Within r2SCAN+rVV10, a bilayer with MoS2 on top of WTeS is found to have an E_bind of 17.8 meV/Å^2, an interlayer distance d of 3.37 Å and an interface dipole (ID) of 0.00268 eV.
ML SnSe on a Sb(01-12) electrode was studied in r2SCAN+rVV10 with HSE06 band edges (remark: this method failed a lab check: a barrier's change between two contacts, against spectra), where its ΦBn equals 0.849 eV and its ΦBp equals 0.696 eV.